## aqueous conversion of [Co(C2H3O2)(H2O)5]⁺ (octahedral, quartet, ligand bound by 1 carboxyl O) to [Co(C2H3O2)(H2O)4]⁺ (octahedral, quartet, ligand bound by 2 carboxyl O), balanced by liquid water; ligand, in any protonation state: acetate
PBE0-D3(BJ)/SMD//B3LYP-D4 with no outer waters results
remark: not checked against measurements
ΔG⦵ at 25 °C: 1.8 kJ mol⁻¹

## BCl3 adsorbed on Ge(100)-(2×1) with one OH and one H per dimer, all OH on the same side of the row, coverage 0.78 per nm², reacted: split into BOHCl2 (with OH from the surface, unbound) and Cl (on Ge), 1 B-Cl bond opened
ωB97M-V//r2SCAN+rVV10 results
remark: not checked against measurements; other products may be lower
reactive adsorption energy E_ads vs. gas-phase adsorbate (more negative = stronger binding): -1.88 eV

## gas-phase dissociative electron attachment e⁻ + Ga(EtCp)Me → GaMe + EtCp⁻
PBE0-D3(BJ)//ωB97X-D3(BJ) results
remark: not checked against measurements
thermochemical threshold at 0 K: -0.37 eV

## isolated Mo adatom on 2 ML of pseudomorphic Re on Ru(0001)
PBEsol results
remark: not checked against measurements; the added element's arrangement is assumed
lowest hopping diffusion barrier: 0.373 eV

## gas-phase ion-pair formation e⁻ + TiMeCl3 → TiCl3⁻ + CH3⁺ + e⁻
CCSD(T)//ωB97X-D3(BJ) results
remark: not checked against measurements; a large triples correction
thermochemical threshold at 0 K: 10.22 eV

## amorphous InGaZnO4 (a-InGaZnO4), Zn atom (bonded to 5 O; 3.61 Å from the defect) at an O vacancy (charge 0; the missing O was bonded to 3 In and 1 Zn; nearest metals In at 1.5 Å, In at 2.0 Å, In at 2.4 Å, Zn at 2.5 Å and Zn at 3.1 Å)
r²SCAN results
remark: not checked against measurements; a learned potential made the glass; with the core hole its sign may differ
Zn 1s binding energy shift without final-state effects, relative to the Zn average in the defect-free film: 0.24 eV
initial-state contribution to the Zn 1s binding energy shift, referenced to the same atom with no defect present: 0.07 eV

## InHCl2···SiH3SiH2Cl product complex formed by gas-phase ligand exchange between InCl3 and Si2H6, singlet state
r2SCAN-D4//ωB97X-D3(BJ) results
remark: not checked against measurements
H − H(separated reactants) at 298 K: -36.6 kJ mol⁻¹

## a-Al2O3 with a surface OH coverage of 7.2 per nm², reaction BuNH2 → C4H10N* + H* (by N-H scission; BuNH2 = butylamine), lateral cell area 1.11 nm², under 10 Pa of gas
transition-state theory on ωB97M-V//r2SCAN+rVV10 results
remark: r2SCAN+rVV10 missed its lab check on sticking probabilities; one patch of a glass that a learned potential made; the product can fall back, so it assumes a further step that takes 1 s; the slab has a lower form; with estimated vibrations
lg(r_net / s⁻¹) per site, competing pathways excluded, T = 150 °C: -14.6
lg(r_net / s⁻¹) per site, competing pathways excluded, T = 250 °C: -11.9
lg(r_net / s⁻¹) per site, competing pathways excluded, T = 350 °C: -11.0
lg(r_net / s⁻¹) per site, competing pathways excluded, T = 450 °C: -11.5